DFT results

r2SCAN+D3(BJ)+SOC predicts that As_{P} (next to 3 Ta and 3 W) in MoWTaP3 [No. 156] (substituted fraction x = 1/12) has a density of states within about 0.4 eV of the Fermi level of 0.399 states/eV per atom. DFT (PBEsol) predicts that Pb_{Ge} (next to 6 Ni and 2 Si) in Ni7PdGe4Si4 [No. 6] (dopant: Pb, 25%) has a density of states within about 0.4 eV of the Fermi level of 0.332 states/eV per atom. BLYP gives Ge substituting for Si (next to 4 Al, 2 In and 3 Mg) in MgInAl2Si2 [Pmn21] (1 in 8) a density of states within about 0.4 eV of the Fermi level of 0.325 states/eV per atom. DFT (r2SCAN) predicts that N_{C} (next to 4 Sn) in ordered SnSi1.5Ge0.5C2 [No. 8] (substituted fraction x = 1/12) has a density of states within about 0.4 eV of the Fermi level of 0.146 states/eV per atom.